First-principles data

InGaZnO4 with an amorphous structure, O atom (neighbours Ga at 1.83 Å (which has 4 O), Zn at 1.90 Å (4 O), In at 2.17 Å (5 O)), defect-free, quenched sample 4, 1 eV broadening, energy scale calibrated to ZnO's measured peak; r2SCAN with half a core hole (remark: such values missed their lab check; a learned potential made the glass); photon energy at which the O K-edge absorption cross section first reaches 0.25 Mb 531.98 eV; centre of gravity of the oxygen K-edge X-ray absorption spectrum over 528–548 eV 538.49 eV; E_peak (O K-edge XAS, peak 1 of 3) 535.6 eV; O K-edge photoabsorption peak location (no. 2 of 3) 537.3 eV; O K-edge absorption peak energy (3rd of 3 peaks) 544.9 eV